First-principles data

compound & symmetry & system & functional & result \\
\hline
rhombohedral Cu3K3P2 & R-3m & carriers: electrons & full matrix elements in PBEsol, on HSE06's bands & electron mobility calculated with full electron–phonon matrix elements 83 cm2/V·s \\
LiI3 & P-62m & - & r2SCAN+D4 & computed band-gap energy 0.0 eV \\
cubic Pb3Tl & Pm-3m & - & anisotropic Eliashberg theory in PBEsol & Tc (aniso. Eliashberg) 4.3 K \\
hexagonal SnAu3Ca3As2 & P-62m & - & r²SCAN & density 8.24 g/cm^3; signed distance to the hull of all other phases (positive above) 42 meV/atom; cohesive energy per atom 3.72 eV atom⁻¹; total density of states (TDOS) at EF 0.19 per eV per atom \\